DFT results

When the band of the antisymmetric Si-H stretch of SiH3 bonded to Ge (one mode per cell) at the reacting site after the step SiH4(g) → SiH3* + H* (at two bonded surface atoms (bare Ge and bare Ge)) on (110)-oriented silicon with hydrogen surface termination outside the reaction site (supercell cross-section 1.3 nm²) is calculated with rev-vdW-DF2 (remark: not checked against measurements; the product may have lower forms), the absolute IR intensity A per cell (E-field perpendicular to the surface) is 0.2 km/mol.
When the band of the bend of OH bonded to Si (mixed with the motion of the slab's own bonds; Si-O stretch of OH bonded to Si; the higher in wavenumber of 2 such; 5 modes per cell) at the reacting site before the step O-H* + MoOCl4 → O-MoOCl3* + HCl on hydroxylated α-cristobalite SiO2(101) (single silanols, 4.9 OH/nm²) (supercell cross-section 1.6 nm²) is calculated with PBEsol (remark: not checked against measurements), the absolute IR intensity A per cell (E-field perpendicular to the surface) is 120 km/mol.